Calculated properties

At the HSE level, Sb at the Ga position (SbGa) in IGZO [P2/m] (cation-ordered cell, minimum-energy defect configuration for every charge state) (remark: not checked against measurements) shows a transition level above valence band (+2/0) of 2.61 eV, a pressure coefficient of the transition level's height above the valence band (+2/0) of 1 meV/GPa and a pressure coefficient of the transition level's depth below the conduction band (+2/0) of 22 meV/GPa. According to ωB97M-V//r²SCAN+rVV10, NH3 adsorbate on the (110) face of fluorinated rutile SnO2, 4.7 terminal F/nm² and 4.7 bridging F/nm² (molecular adsorption, coverage 0.78 nm⁻²) (remark: not checked against measurements; depends on the slab's thickness) has an adsorption energy (negative if bound) of -1.21 eV. At the HSE06 on r²SCAN geometries level, an In atom (bonded to 6 O; 3.94 Å from the defect) at an O vacancy holding one H (charge -1; as H on metal; the missing O was bonded to 1 Ga and 2 Zn; nearest metals Zn at 2.0 Å, Zn at 2.0 Å, Ga at 2.1 Å, In at 2.6 Å and Ga at 3.3 Å) in amorphous InGaZnO_x (In/Ga/Zn molar ratio 5/1/3) (remark: such values missed their lab check, which had only other elements; a learned potential made the glass; metals trap two of the electrons, and in HSE06 such forms are almost never as stable as charge +1) shows a quadrupole coupling C_Q of ¹¹⁵In of 152 MHz. According to r²SCAN, a Ga atom (bonded to 5 O; 3.76 Å from the defect) at interstitial H (charge -1; as H on metal; nearest metals Ga at 1.6 Å, In at 1.8 Å, Ga at 3.3 Å, In at 3.3 Å and In at 3.5 Å) in amorphous InGaO_x (In/Ga = 1/1) (remark: such values missed their lab check; a learned potential made the glass; usually not the lowest form at this charge; includes a lasting rearrangement of the glass) has a quadrupole coupling C_Q of ⁷¹Ga of -20.2 MHz and a field-gradient asymmetry η of 0.36. At the LAK on r²SCAN geometries level, an O atom (bonded to 1 In, 1 Ga and 2 Zn at 1.87 to 2.33 Å) in amorphous InGaZnO_x (In/Ga/Zn molar ratio 1/1/4) (defect-free quenched configuration #4) (remark: such values missed their lab check; a learned potential made the glass; the sign means little, as η is near 1) shows a quadrupole coupling C_Q of ¹⁷O of -2.70 MHz. According to r²SCAN, the C-H pair (C_{Si}–H_{i}) in α-quartz silica [P3_221] (global-minimum configuration found for each charge state) (remark: not checked against measurements) has a relaxation volume (charge +1, Fermi level at the valence band top) of -13.7 Å³, a relaxation volume (charge +1, Fermi level at the conduction band bottom) of 1.2 Å³, a slope of the formation energy with tensile biaxial strain in the (001) plane (charge +1, Fermi level at the valence band top) of 66 meV/%, a slope of the formation energy with tensile strain under uniaxial stress along [100] (charge +1, Fermi level at the valence band top, minimum over orientations) of -2 meV/% and a slope of the formation energy with tensile strain under uniaxial stress along [100] (charge +1, Fermi level at the valence band top, maximum over orientations) of 74 meV/%. According to RPBE//r²SCAN+rVV10, the etch step (*N)3Si(NH2) + HF(g) → (*N)2SiF(NH2) + *NH (HF breaking the Si-N back bond, with a neighbouring group of the surface as the proton's relay) on β-Si3N4(10-10) with 4.5 NH2 and 4.5 NH per nm² (1.32 nm² cell) (remark: r2SCAN+rVV10 missed its lab check on barriers) has an activation barrier (from the adsorbed state) of 1.85 eV, a transition-state energy (relative to the separated reactants) of 1.34 eV and a reverse barrier of 1.41 eV. At the DFT-LDA level, Y-substituted polar orthorhombic ZrO2 with Y on 6.25% of cation sites, having compensating vacancies on 1.56% and uncompensated vacancies on 1.56% of its O sites (zero stress, one Zr30Y2O62 special quasirandom structure (SQS)) (remark: not checked against measurements) shows a Hill bulk modulus of 216 GPa and a Hill shear modulus of 96 GPa. At the scalar-relativistic MP2 level, a single gas-phase pair of neutral C and Cs atoms (most stable electronic state found, E = 0 for the dissociated atoms) (remark: not checked against measurements) shows an interaction energy (0.45 Å apart) of 948.4 eV, an interaction energy (0.5 Å apart) of 708.9 eV, an interaction energy (0.6 Å apart) of 409.9 eV, an interaction energy (0.7 Å apart) of 251.3 eV, an interaction energy (0.8 Å apart) of 162.1 eV and an interaction energy (0.9 Å apart) of 107.3 eV. At the HISS level, a vacancy of Si next to a vacancy of Si in 4H-SiC [P63mc] (on the quasi-cubic site of Si and the quasi-cubic site of Si, net spin 3 μB at charge -1 and 4 μB at charge -2) (remark: the same atoms are lower as another defect; the spin is unsure; the pair isn't bound at some charges; such values missed their lab check) shows a vertical photoionization energy (electron release from charge -2) of 1.77 eV and a vertical emission energy if radiative (hole capture at charge -2) of 1.91 eV. At the transition-state theory on PBEsol with r²SCAN+rVV10's prefactor level, a single Al adatom on Al(111) (remark: the same calculation in r2SCAN+rVV10 missed its lab check on barriers; only a scale, as the barrier is under 3 kT) shows a rate per path of hopping in the easiest direction (25 °C) of 8.1e+11 s⁻¹, a rate per path of hopping in the easiest direction (100 °C) of 1.1e+12 s⁻¹, a rate per path of hopping in the easiest direction (250 °C) of 1.5e+12 s⁻¹ and a rate per path of hopping in the easiest direction (400 °C) of 1.8e+12 s⁻¹. At the ωB97M-V//ωB97X-D3(BJ) level, the gas-phase dissociation ScCl3(SMe2)⁺ → ScCl2(SMe2) + Cl⁺ (remark: not checked against measurements) shows a dissociation energy at 0 K of 8.70 eV. According to RPBE//rev-vdW-DF2, H2O adsorbed on Mo(110) precovered with 15.2 O per nm² (1.12 nm² cell) (remark: the same calculation in rev-vdW-DF2 missed its lab check on clean surfaces; the surface itself rearranges) has an adsorption energy (negative if bound) of -0.48 eV and a change in adsorption energy from the clean surface (positive if weaker) of -0.19 eV. According to r²SCAN on r²SCAN+rVV10 geometries, an F atom (bonded to 3 Hf of the surface) of reacted NF3 (split into FN (on O) and 2 × F (on Hf)) on hydroxyl-covered monoclinic HfO2(-111) with OH densities of 2.3 nm⁻² (terminal) and 2.3 nm⁻² (bridging) (at a coverage of 0.76/nm²) (remark: other products may be lower) has a Bader charge of F (ground state) of -0.80 e, a Bader charge of F (with the core hole, counting its charge) of -0.04 e and an adsorbate's gain of Bader electrons with the core hole (which overstates the charge transfer) of 0.19. At the HSE06 + Boltzmann transport with a constant mean free path level, C14 HfOs2 (cell and coordinates from the r²SCAN meta-GGA) (remark: the same calculation in r2SCAN missed its lab check) shows an ordinary weak-field Hall coefficient at 295 K (negative if electron-like) (field along a) of 0.440 ×10⁻¹⁰ m³/C, an ordinary weak-field Hall coefficient at 295 K (negative if electron-like) (field along c) of -3.55 ×10⁻¹⁰ m³/C and an ordinary weak-field Hall coefficient at 295 K (negative if electron-like) (averaged over directions) of -0.891 ×10⁻¹⁰ m³/C. According to a collision-limit estimate on CCSD(T)//PBE0-D3(BJ), the gas-phase reaction Hf(tBu)Cl3 → HfCl3 + tBu (remark: not checked against measurements) has a log10 of an upper bound on the high-pressure rate constant in s⁻¹ (200 °C) of -11.6, a log10 of an upper bound on the high-pressure rate constant in s⁻¹ (300 °C) of -6.2 and a log10 of an upper bound on the high-pressure rate constant in s⁻¹ (400 °C) of -2.3. According to transition-state theory on ωB97M-V//r²SCAN+rVV10, the ligand transfer F* + SiCl2(CH3)2 → Cl* + SiFCl(CH3)2, which hands Cl to the added Al atom (originally bonded to 5 F) on α-AlF3(01-12) with a single AlF3 ad-unit (1.92 nm² surface cell) (remark: r2SCAN+rVV10 missed its lab check on barriers; the barrier may be largely the molecule's release from another site) has a log10 of the rate of crossing the barrier in s⁻¹ (from the gas at 1 Torr, per free site, 150 °C) of -8.7, a log10 of the rate of crossing the barrier in s⁻¹ (from the gas at 1 Torr, per free site, 250 °C) of -6.9, a log10 of the rate of crossing the barrier in s⁻¹ (from the gas at 1 Torr, per free site, 350 °C) of -5.7, a log10 of the rate constant of crossing the barrier in s⁻¹ (from the adsorbed state, 150 °C) of -6.8, a log10 of the rate constant of crossing the barrier in s⁻¹ (from the adsorbed state, 250 °C) of -3.1 and a log10 of the rate constant of crossing the barrier in s⁻¹ (from the adsorbed state, 350 °C) of -0.5. According to ωB97M-V//r²SCAN+rVV10, the reaction O-H* + AlMe2(OiPr) → O-AlMe(OiPr)* + CH4 (AlMe2(OiPr) = isopropoxodimethylaluminium) at a full inhibitor layer of aniline (bound by aniline + OH* → C6H6N* + H2O; 4.5 per nm²) on non-crystalline Al2O3 with 7.2 surface OH groups per square nanometer (1.11 nm² supercell) (remark: not checked against measurements; one patch of a glass that a learned potential made; the slab has a lower form) has a transition-state energy (relative to the separated reactants) of 0.53 eV, an activation barrier (from the adsorbed state) of 1.14 eV, a shift of the transition-state energy by the inhibitor (inhibited less uninhibited surface, each at its best site) of 2.26 eV and a reaction energy (from the separated reactants to the separated products) of -1.53 eV. According to HSE06 on r²SCAN+rVV10 geometries, B-for-Al substitution at the (21-30) 180° domain wall of wurtzite-structure AlN (kinked IDB*, kink spacing 2½ cells, migrating by kink motion, charge state 0, one defect per 123 Å² of wall) (remark: not checked against measurements) has a barrier for the wall to step through the defect (easier direction) of 1.274 eV, a barrier for the wall to step through the defect (harder direction) of 1.274 eV, a highest overall climb for the wall to pass the defect (easier direction) of 1.720 eV, a highest overall climb for the wall to pass the defect (harder direction) of 1.720 eV and a barrier for the same area of wall without the defect of 1.497 eV. According to GGA-PBEsol, polar orthorhombic (Pca21) Hf0.5Zr0.5O2 with Ti on 6.25% of the cation sites (stress-free, one quasi-random Hf15Zr15Ti2O64 cell, single domain, axis 1 the long one and 3 along the polarization as counted from fluorite) (remark: not checked against measurements) has an elastic constant C44 of 83 GPa, an elastic constant C55 of 80 GPa and an elastic constant C66 of 123 GPa. At the r²SCAN+rVV10 on rescaled r²SCAN geometries level, the H interstitial (H_{i}) in nickel monoaluminide [Pm-3m] (lowest-energy site, H coordinated by 2 Ni, relative to gas-phase H2) (remark: not checked against measurements) shows a solution energy (without zero-point energy) of 0.72 eV and a solution energy (with zero-point energy from r2SCAN) of 0.77 eV. According to GGA-PBEsol, L21 AlCu2Zr (cell and coordinates from the r²SCAN meta-GGA) has a product ρλ of resistivity and mean free path (constant mean free path) of 12.2 ×10⁻¹⁶ Ω m². At the HSE level, Ru at the Ge position (RuGe) in zinc-blende GeSi (Δμi = 0 for all elements, relative to the elemental phases) (remark: a hybrid suits this metal reservoir poorly; not checked against measurements) shows a formation energy with Fermi level in mid gap of 0.72 eV, a most stable charge with Fermi level in mid gap of 0.00 e, a formation energy with Fermi level at valence band top (charge 0) of 0.72 eV and a formation energy with Fermi level at valence band top (charge -1) of 1.63 eV. According to r²SCAN+rVV10//rev-vdW-DF2, the dissociation step *SiH3N(CH3)2 → *N(CH3)2 + *SiH3 on the (110) facet of W (remark: not checked against measurements) has a reaction energy (each species adsorbed separately) of -0.21 eV.